Computed values

1. NbZr2Hf2S10 [P3m1, no. 156], -0.5% equibiaxial strain in (0001): PBEsol+DMFT largest lasting moment of a d shell in the paramagnet 0.260 μB, largest instantaneous moment of a d shell 1.691 μB, mass enhancement of the quasiparticles 1.185
2. RuV7 [I4/mmm, no. 139]: PBEsol+DMFT largest lasting moment of a d shell in the paramagnet 0.337 μB, largest instantaneous moment of a d shell 1.914 μB, mass enhancement of the quasiparticles 1.285
3. AgCuCo6 [Pmm2, no. 25], at 7.5 GPa: PBEsol+DMFT largest lasting moment of a d shell in the paramagnet 1.219 μB, largest instantaneous moment of a d shell 1.724 μB, mass enhancement of the quasiparticles 3.047
4. Ni2LaAsN [Cmcm, no. 63], +4.5% [001]/[010] shear strain: PBEsol+DMFT largest lasting moment of a d shell in the paramagnet 0.113 μB, largest instantaneous moment of a d shell 1.057 μB, mass enhancement of the quasiparticles 1.407
5. Fe4CoNi3 [Fmm2]: PBEsol+DMFT (remark: not the ground state) largest lasting moment of a d shell in the paramagnet 1.663 μB, largest instantaneous moment of a d shell 2.301 μB
6. PdPtRhCr [P4mm, no. 99]: PBEsol+DMFT largest lasting moment of a d shell in the paramagnet 1.353 μB, largest instantaneous moment of a d shell 2.510 μB, mass enhancement of the quasiparticles 1.805
7. BiRu2O6 [P-31m, no. 162], +3% (0001) biaxial strain, out-of-plane dimension fixed: PBEsol+DMFT largest lasting moment of a d shell in the paramagnet 1.583 μB, largest instantaneous moment of a d shell 2.121 μB, mass enhancement of the quasiparticles 3.333
8. RhNiCo8Ir2 [C2, no. 5]: PBEsol+DMFT largest lasting moment of a d shell in the paramagnet 0.767 μB, largest instantaneous moment of a d shell 1.634 μB, mass enhancement of the quasiparticles 1.950
9. Ir4Fe3 [I4/mmm, no. 139]: PBEsol+DMFT largest lasting moment of a d shell in the paramagnet 1.374 μB, largest instantaneous moment of a d shell 2.208 μB, mass enhancement of the quasiparticles 2.405
10. vanadium aluminium carbide MAX phase [P63/mmc, no. 194]: PBEsol+DMFT largest lasting moment of a d shell in the paramagnet 0.123 μB, largest instantaneous moment of a d shell 1.790 μB, mass enhancement of the quasiparticles 1.213
11. Hf2NbS3Te3 [P3m1]: PBEsol+DMFT largest lasting moment of a d shell in the paramagnet 0.323 μB, largest instantaneous moment of a d shell 1.754 μB, mass enhancement of the quasiparticles 1.153
12. Mn4V3Si [R-3m, no. 166], +1% axial strain in the [1-100] direction: PBEsol+DMFT largest lasting moment of a d shell in the paramagnet 0.299 μB, largest instantaneous moment of a d shell 1.896 μB, mass enhancement of the quasiparticles 1.375
13. RuW3S4 [P-1, no. 2]: PBEsol+DMFT largest lasting moment of a d shell in the paramagnet 0.234 μB, largest instantaneous moment of a d shell 1.468 μB, mass enhancement of the quasiparticles 1.143
14. Nd2CuO4 [I4/mmm], at 4.5 GPa: PBEsol+DMFT largest lasting moment of a d shell in the paramagnet 0.176 μB, largest instantaneous moment of a d shell 0.766 μB, mass enhancement of the quasiparticles 1.692
15. PdO2F5 [P1, no. 1]: PBEsol+DMFT largest lasting moment of a d shell in the paramagnet 0.047 μB, largest instantaneous moment of a d shell 1.023 μB, mass enhancement of the quasiparticles 1.004
16. Co3RuMoW [R3m, no. 160]: PBEsol+DMFT largest lasting moment of a d shell in the paramagnet 0.452 μB, largest instantaneous moment of a d shell 1.804 μB, mass enhancement of the quasiparticles 1.504